δ-Ni2Al3
functional: r2SCAN + Boltzmann transport
remark: this method missed its lab check
phonon-limited resistivity at 373 K (along a): 5.83 μΩ cm
phonon-limited resistivity at 373 K (along c): 8.50 μΩ cm
phonon-limited resistivity at 373 K (averaged over directions): 6.51 μΩ cm

substitutional F at the O site in an amorphous HfO2 stack between TiN(001) electrodes with 5.2 extra O/nm², 9.5 Å from the electrode's outer plane at interface 1, in the amorphous HfO2, at a site bonded to 4 Hf, 8.6×10¹³ per cm²
functional: LAK
remark: one site in one model; includes a wider rearrangement of the stack; not checked against measurements
formation energy at the electrode's Fermi level (against F2 molecules and O2 molecules): -0.61 eV